DFT results

monoclinic Pt₂Ni₂GeSi₃ in Pm, +1.5% uniaxial strain along [100] / LDA / density of states within about 0.2 eV of the Fermi level 0.262 states/eV per atom
hexagonal ZrSeTe in P6₃mc, on the lattice of MoSeTe / r2SCAN+D3(BJ) / density of states within about 0.2 eV of the Fermi level 0.863 states/eV per atom
rock salt hafnium nitride in Fm3̄m / PBEsol+SOC / density of states within about 0.2 eV of the Fermi level 0.298 states/eV per atom / mean Fermi velocity 10.86 10⁵ m/s
rhombohedral TiW in R3̄m / MS2 / density of states within about 0.2 eV of the Fermi level 1.437 states/eV per atom / mean Fermi velocity 3.827 10⁵ m/s
cubic tantalum carbide (TaC) in F4̄3m / rev-vdW-DF2 / density of states within about 0.2 eV of the Fermi level 0.352 states/eV per atom / mean Fermi velocity 7.028 10⁵ m/s
monoclinic Pt₂Pd₃RuSi₃ in Pm, -1.5% uniaxial strain along [100] / r2SCAN / density of states within about 0.2 eV of the Fermi level 0.382 states/eV per atom / energy relative to the unstrained cell 1.406 meV/atom / uniaxial stress, positive in tension -2.024 GPa
orthorhombic TiVO₄ in Cmmm / PBEsol / density of states within about 0.2 eV of the Fermi level 0.468 states/eV per atom / spin polarisation near the Fermi level 98.19 % / largest spin moment on one atom 0.909 μB
cubic PtFe in Pm3̄m / BLYP (remark: not the ground state) / density of states within about 0.2 eV of the Fermi level 1.440 states/eV per atom / mean Fermi velocity 3.082 10⁵ m/s / spin polarisation near the Fermi level -78.99 % / largest spin moment on one atom 3.110 μB [observed: PtFe (chemically ordered): ordered moment 2.8 μB (for Fe, neutron diffraction)]
tetragonal Na₃In in I4/mmm, at 4 GPa / WC / density of states within about 0.2 eV of the Fermi level 0.480 states/eV per atom / mean Fermi velocity 6.191 10⁵ m/s
WC-type hafnium monosulfide / PBEsol / density of states within about 0.2 eV of the Fermi level 0.071 states/eV per atom
bcc iron, +4.5% biaxial strain in the (111) plane / WC / density of states within about 0.2 eV of the Fermi level 0.908 states/eV per atom / mean Fermi velocity 4.076 10⁵ m/s / spin polarisation near the Fermi level 40.58 % / largest spin moment on one atom 2.212 μB [observed: unstrained Fe (bcc, Im-3m): ordered moment 2.22 μB (for Fe, polarised neutron diffraction)]
eta-AuSn₄ in Ccce, +0.5% biaxial strain in the (001) plane / PBEsol+D3(BJ) / density of states within about 0.2 eV of the Fermi level 0.455 states/eV per atom